{"compound": "reaction Mo(C6H6)* → Mo(cyclo[CCHCHCHCHCH])* + H* on tetragonal MoSi2(112)", "method": "non-spin-polarized r²SCAN+rVV10//rev-vdW-DF2 in VASP", "remark": "the same calculation in rev-vdW-DF2 missed its lab check; these minima needn't be the lowest", "Ea (forward, from the last local minimum before the TS) [eV]": 2.021, "reverse barrier from the local minimum just after the transition state [eV]": 0.964}
{"compound": "isolated Sc⁰–Pd⁰ atom pair", "system": "lowest electronic state found, relative to the separate atoms", "method": "scalar-relativistic Hartree-Fock", "remark": "not checked against measurements", "interaction energy at a separation of 1.2 Å [eV]": 45.98, "interaction energy at a separation of 1.3 Å [eV]": 28.99, "interaction energy at a separation of 1.4 Å [eV]": 18.19, "interaction energy at a separation of 1.5 Å [eV]": 11.31, "interaction energy at a separation of 1.6 Å [eV]": 6.977, "interaction energy at a separation of 1.8 Å [eV]": 2.604}
{"compound": "Al2O3/GaN(0001) stack", "system": "Al atom (bonded to 5 O at 1.82 to 1.93 Å; 2.3 Å from the defect's centre; 4.2 Å into the amorphous Al2O3 from the interface at the N face (000-1) of GaN) at interstitial H (charge +1; 3.5 Å into the amorphous Al2O3 from the interface at the N face (000-1) of GaN) in a stack", "method": "PBEsol ΔSCF on HSE06 geometries", "remark": "atoms' shifts narrowly missed their lab check; one small model of the interface; the glass has partly ordered; includes a wider rearrangement of the stack; the frozen core made Al's shifts 12% off in test molecules", "Al 2p core-level shift (CLS) referenced to the same atom in the defect-free cell [eV]": 0.19, "Al 2p initial-state shift referenced to the same atom without the defect [eV]": 0.14, "final-state term of ΔEB(Al 2p) relative to the same atom in the defect-free model [eV]": 0.05}
{"compound": "the gas-phase dissociative ionization e⁻ + SnCl3I → SnCl2I + Cl⁺ + 2 e⁻", "method": "ωB97M-V//ωB97X-D3(BJ)", "remark": "not checked against measurements", "thermodynamic threshold energy at 0 K [eV]": 16.48}